When the (1 0 0) facet of In8Ag [#139] (14.7 Å thick film) is calculated with r2SCAN+rVV10 (remark: doubtful), the DOS within ~0.2 eV of EF is 0.402 states/eV per atom.

When the (1 1 0) facet of RhLaGe [#109] (4.6 Å thick film) is calculated with rev-vdW-DF2, the DOS within ~0.2 eV of EF is 0.863 states/eV per atom.

We ran r²SCAN on a (100)-oriented film of Au4SrBa (thickness ≈ 7 Å, indexed as {11-20} in the underlying hexagonal cell, Cu substituted for the outermost Au) and found that its DOS within ~0.2 eV of EF is 0.373 states/eV per atom.

When the (11-20) surface of Rh3Cu [P-6m2] (6.7 Å film) is calculated with r²SCAN, the DOS within ~0.2 eV of EF is 1.699 states/eV per atom.

When Co2HoSi2 [#139] is calculated with HSE, the DOS within ~0.2 eV of EF is 0.230 states/eV per atom, the spin polarisation in the vicinity of the Fermi level is 2.33 % and the maximum local spin moment is 4.038 μB.

We ran GGA-PBEsol on a (101)-oriented film of NiTi2 (~14 Å thick ({310} of the parent cubic lattice), outermost Ti replaced by Nb) and found that its DOS within ~0.2 eV of EF is 0.923 states/eV per atom.

We ran HSE on the (11-20) facet of InAg2Au3 [#187] (8.9 Å thick film) and found that its DOS within ~0.2 eV of EF is 0.289 states/eV per atom.

We ran GGA-PBEsol on the (1 0 0) facet of InPt4 [#87] (9.4 Å thick film) and found that its DOS within ~0.2 eV of EF is 0.911 states/eV per atom.

We ran HISS on the (0001) facet of AlTi [#166] (9.1 Å thick film) and found that its DOS within ~0.2 eV of EF is 0.253 states/eV per atom.

We ran HSE on the (1 0 0) facet of Co2B [#140] (4.9 Å thick film) and found that its DOS within ~0.2 eV of EF is 0.098 states/eV per atom, its spin polarisation in the vicinity of the Fermi level is 82.16 % and its maximum local spin moment is 1.796 μB.

We ran N12 on the (110) surface of WMo2Ge4Si2 [Fmm2] (8.0 Å film) and found that its DOS within ~0.2 eV of EF is 0.508 states/eV per atom.

When the (0 0 1) facet of Co2Sc5 [#15] (9.5 Å thick film) is calculated with LDA, the DOS within ~0.2 eV of EF is 1.067 states/eV per atom.

We ran LDA on Ru2Mo [#194] and found that its DOS within ~0.2 eV of EF is 0.914 states/eV per atom.

We ran HSE on Sc4GaC2Bi [P-6m2] and found that its DOS within ~0.2 eV of EF is 0.209 states/eV per atom.

When the (1 1 0) facet of ZnAgSr2 [#123] (8.2 Å thick film) is calculated with r2SCAN+SOC (remark: doubtful), the DOS within ~0.2 eV of EF is 0.761 states/eV per atom.

We ran r2SCAN+D3(BJ)-ATM on BiLa3Se2 [#164] and found that its DOS within ~0.2 eV of EF is 0.470 states/eV per atom.